First-principles data

cubic diamond (carbon), Ag$_{\mathrm{C}}$ center, net spin 3 μB at charge 0 and 2 μB at charge -1; HISS (remark: the spin is unsure; such values missed their lab check); relaxation energy (charge 0, from the geometry of charge -1): 0.12 eV; Huang Rhys factor (charge 0, from the geometry of charge -1): 2.9; effective phonon energy (charge 0, along the 0/-1 configuration coordinate): 40 meV; relaxation energy (charge -1, from the geometry of charge 0): 0.13 eV; Huang Rhys factor (charge -1, from the geometry of charge 0): 3.0; effective phonon energy (charge -1, along the 0/-1 configuration coordinate): 43 meV